Computed values

[r2SCAN+SOC] MgZnO2 (Pna21, no. 33), n-type carriers: thermoelectric power at 900 K and a carrier density of 1e+18 cm⁻³ = -489 μV/K, thermoelectric power at 900 K and a carrier density of 1e+19 cm⁻³ = -294 μV/K, thermoelectric power at 900 K and a carrier density of 1e+20 cm⁻³ = -122 μV/K